Calculations on SrCs2As2O6 in R-3m with DFT-r2SCAN yield a dNN(As–O) of 1.69 angstrom, a dNN(Sr–O) of 2.49 angstrom and a dNN(Cs–O) of 3.22 angstrom.
With DFT-r2SCAN, we obtain for PdFeAcH6 in P-6m2 a dNN(Fe–H) of 1.67 angstrom, a dNN(Pd–H) of 1.84 angstrom and a dNN(Ac–H) of 2.65 angstrom.
Calculations on C12H16AgBF4N4O2 in P-4 with r2SCAN+rVV10 yield a dNN(C–H) of 1.09 angstrom, a dNN(C–N) of 1.15 angstrom, a dNN(B–F) of 1.40 angstrom, a dNN(C–O) of 1.42 angstrom and a dNN(Ag–N) of 2.24 angstrom.
With DFT-r2SCAN, we obtain for Ga3Ru2Y in Cmcm a dNN(Ru–Ga) of 2.46 angstrom and a dNN(Y–Ga) of 2.94 angstrom.
Calculations on BaOsO4I in C2/m with r2SCAN+rVV10 yield a dNN(Os–O) of 1.74 angstrom, a dNN(Ba–O) of 2.67 angstrom and a dNN(Ba–I) of 3.52 angstrom.
With DFT-r2SCAN, we obtain for Ga2Hf2Mg in P4/mbm a shortest Ga–Ga distance of 2.46 angstrom, a dNN(Hf–Ga) of 2.74 angstrom and a dNN(Mg–Ga) of 2.76 angstrom.
Calculations on NpInCuSe3 in Cmcm with r2SCAN+rVV10 yield a dNN(Cu–Se) of 2.42 angstrom, a dNN(Np–Se) of 2.82 angstrom and a dNN(In–Se) of 3.27 angstrom.
With DFT-r2SCAN, we obtain for NaGeNbO5 in P2_1/c a dNN(Ge–O) of 1.75 angstrom, a dNN(Nb–O) of 1.81 angstrom and a dNN(Na–O) of 2.33 angstrom.
With DFT-r2SCAN, we obtain for Ti2CoS4 in Fd-3m a dNN(Co–S) of 2.25 angstrom and a dNN(Ti–S) of 2.47 angstrom.
With DFT-r2SCAN, we obtain for Cu3CoY4 in P4/mmm a dNN(Y–Co) of 2.95 angstrom and a dNN(Y–Cu) of 2.99 angstrom.
With DFT-r2SCAN, we obtain for Y3ZnC in Pm-3m a dNN(Y–C) of 2.44 angstrom and a dNN(Y–Zn) of 3.45 angstrom.
With DFT-r2SCAN, we obtain for Nd3Pt4 in R-3 a shortest Pt–Pt distance of 2.90 angstrom and a dNN(Nd–Pt) of 2.91 angstrom.
With DFT-r2SCAN, we obtain for Zr13Sc3 in Amm2 a shortest Zr–Zr distance of 3.16 angstrom and a dNN(Sc–Zr) of 3.18 angstrom.
Calculations on LaMn2Pt3 in P6/mmm with DFT-r2SCAN yield a dNN(Mn–Pt) of 2.62 angstrom and a dNN(La–Mn) of 3.22 angstrom.
Calculations on Cu3BaS3 in Pm-3n with DFT-r2SCAN yield a dNN(Cu–S) of 2.29 angstrom and a dNN(Ba–Cu) of 3.61 angstrom.
Calculations on C2H5NO in R3c with r2SCAN+rVV10 yield a dNN(H–N) of 1.02 angstrom, a dNN(C–H) of 1.09 angstrom and a dNN(C–O) of 1.25 angstrom.
With DFT-r2SCAN, we obtain for Ag3Pd2 in P4/mmm a dNN(Pd–Ag) of 2.75 angstrom and a shortest Ag–Ag distance of 2.82 angstrom.
Calculations on CoFeTaSc in F-43m with DFT-r2SCAN yield a dNN(Sc–Co) of 2.67 angstrom, a dNN(Sc–Fe) of 2.67 angstrom and a dNN(Ta–Fe) of 2.67 angstrom.
Calculations on Fe24LiK6S26Cl in Pmm2 with DFT-r2SCAN yield a dNN(Fe–S) of 2.28 angstrom, a dNN(Li–S) of 2.49 angstrom and a dNN(K–Cl) of 3.10 angstrom.
Calculations on BiHoNa2S4 in P2/m with DFT-r2SCAN yield a dNN(Ho–S) of 2.74 angstrom, a dNN(Bi–S) of 2.81 angstrom and a dNN(Na–S) of 2.88 angstrom.
With DFT-r2SCAN, we obtain for AlGaSr3 in Pmmn a dNN(Ga–Al) of 2.52 angstrom, a dNN(Sr–Ga) of 3.30 angstrom and a dNN(Sr–Al) of 3.38 angstrom.
With r2SCAN+U, we obtain for YbMn2O5 in Pbam a dNN(Mn–O) of 1.86 angstrom and a dNN(Yb–O) of 2.30 angstrom.
With DFT-r2SCAN, we obtain for GaY4Si3 in Pmm2 a shortest Si–Si distance of 2.51 angstrom, a dNN(Ga–Si) of 2.52 angstrom, a dNN(Y–Ga) of 2.98 angstrom and a dNN(Y–Si) of 2.98 angstrom.
Calculations on Bi4Ni4Zr3 in I-42m with DFT-r2SCAN yield a dNN(Zr–Ni) of 2.60 angstrom and a dNN(Ni–Bi) of 2.64 angstrom.